Computed values

As measured, AlBMo (Cmcm) has a density of 6.373 g/cm³. At the r2SCAN meta-GGA level, AlBMo MAB phase shows a density of 6.41 g/cm³, an energy above competing phases of -44 meV/atom, a cohesive energy of 5.61 eV/atom and a states at Fermi level of 0.22 per eV per atom.
At the r2SCAN meta-GGA level, GeTaY (P4/nmm, no. 129) shows a density of 8.98 g/cm³, an energy above competing phases of 4 meV/atom, a cohesive energy of 6.02 eV/atom and a states at Fermi level of 0.31 per eV per atom.
According to r²SCAN+rVV10, Cd₂STe (I4̄2d, no. 122) has a density of 5.42 g/cm³, an energy above competing phases of 19 meV/atom and a cohesive energy of 2.69 eV/atom.
In the lab, Al2Ca3P4 (C2/c) shows a density of 2.474 g/cm³ (monoclinic, 200 K, calculated from X-ray cell). According to r²SCAN+rVV10, Al₂Ca₃P₄ (C2/c, no. 15) has a density of 2.49 g/cm³, an energy above competing phases of -35 meV/atom and a cohesive energy of 4.34 eV/atom.
At the r2SCAN meta-GGA level, CHf₂O (R3̄m, no. 166) shows a density of 13.09 g/cm³, an energy above competing phases of 118 meV/atom, a cohesive energy of 7.68 eV/atom and a states at Fermi level of 0.22 per eV per atom.
At the r2SCAN meta-GGA level, BeHgTe₂ (I4̄2d, no. 122) shows a density of 6.85 g/cm³, an energy above competing phases of 19 meV/atom and a cohesive energy of 2.51 eV/atom.
As measured, ZrSiTe (P4/nmm) has a density of 6.309 g/cm³ (tetragonal, X-ray density from lattice parameters). According to r²SCAN+rVV10, ZrSiTe (P4/nmm) has a density of 6.12 g/cm³, an energy above competing phases of -46 meV/atom, a cohesive energy of 5.35 eV/atom and a states at Fermi level of 0.21 per eV per atom.
At the rev-vdW-DF2 level, AgCl₄Cs (C2/c, no. 15) shows a density of 3.54 g/cm³ and an energy above competing phases of 44 meV/atom.